{"compound": "2H-WS2 (P63/mmc) doped on the W site to Nb/(Nb + W) = 12.5% (2.3×10²¹ cm⁻³)", "system": "ordered uncharged dopants in a bulk layered crystal, r2SCAN+rVV10-optimized lattice of the undoped material, spin-orbit effects ignored", "method": "HSE06 on r2SCAN+rVV10 geometries", "remark": "not checked against measurements", "mean energy of the Nb d level in the conduction band (above the valence band edge) [eV]": 2.92, "bottom of the Nb d level in the conduction band (above the valence band edge) [eV]": 2.68, "top of the Nb d level in the conduction band (above the valence band edge) [eV]": 2.95, "filling of the Nb d level in the conduction band [%]": 0.0, "share on Nb of the Nb d level in the conduction band [%]": 34}